First-principles data

compound & symmetry & method & net magnetic moment μ [Bohr magnetons per atom] \\
\hline
F6 K1 Pu1 Rb2 & No. 14 & r²SCAN+U & 0.50 \\
K1 Mo2 O8 V1 & No. 15 & r²SCAN+U & 0.17 \\
C₆H₈MnO₄ & No. 15 & r²SCAN+rVV10 & 0.00 \\
Pb1 Pu3 Rb3 S8 & No. 166 & r²SCAN+rVV10 & 0.87 \\
Br5 Na1 Tc1 & No. 15 & r²SCAN+rVV10 & 0.00 \\
HfWCr & Imma & r²SCAN & 0.00 \\
Bi1 O12 Tl2 W3 & No. 166 & r²SCAN & 0.04 \\
K2MnSb2Se6 & C2/m & r²SCAN+rVV10 & 0.31 \\
Hg1 Na4 Pu3 S8 & No. 166 & r²SCAN & 0.88 \\
Ba6 Br3 Rh1 Se2 & No. 12 & r²SCAN+rVV10 & 0.14 \\
C15 HfCo2 & Fd-3m & r²SCAN & 0.68 \\
Cs4 O17 Pu3 Si4 & No. 12 & r²SCAN & 0.36 \\
O6 Os1 Rb5 & No. 12 & r²SCAN & 0.08 \\
S1 Se1 V1 & No. 166 & r²SCAN+rVV10 & 0.35 \\
Cr1 H2 & No. 139 & r²SCAN & 0.00 \\
Ca1 La2 Zn1 & No. 99 & r²SCAN & 0.18 \\
As1 S5 Y7 & No. 63 & r²SCAN & 0.05 \\
Al1 Fe1 Pt1 Ti1 & No. 216 & r²SCAN & 0.00 \\
Ba2 Ir1 O6 Th1 & No. 225 & r²SCAN & 0.10 \\
Co1 Ga4 Ni3 & No. 139 & r²SCAN & 0.00 \\
Ba2V5O8(PO4)4 & Cm & r²SCAN+U & 0.03 \\
Ba2 Np1 Rb3 S6 & No. 12 & r²SCAN+rVV10 & 0.00 \\
Al3 Cr1 & No. 12 & r²SCAN & 0.00 \\
Br6 Li1 W1 & No. 12 & r²SCAN+U+rVV10 & 0.00 \\